At the rev-vdW-DF2//r²SCAN+rVV10 level, the reaction AlHMe2 → C2H6Al* + H* (by C-H scission, on the surface's metal atoms; AlHMe2 = hydridodimethylaluminium) on bare (100) face of TiN (supercell area of 1.16 nm²) (remark: not checked against measurements) shows a reaction energy from the separated reactants to the adsorbed products of -0.99 eV. At the rev-vdW-DF2//r²SCAN+rVV10 level, the ligand transfer F* + SiHCl(CH3)2 → Cl* + SiHF(CH3)2, which hands Cl to the added Hf atom (originally bonded to 6 F) on HfF4(100) surface with one added formula unit of HfF4 (cell area 1.52 nm²) (remark: not checked against measurements) shows an energy of adsorption before the reaction step (negative if bound) of -0.64 eV, a ΔE_r from isolated reactants to desorbed products of -0.09 eV, a ΔE_rxn (separated reactants → adsorbed products, before desorption) of -0.72 eV and an energy of the desorbed gaseous product relative to its adsorbed state of 0.64 eV.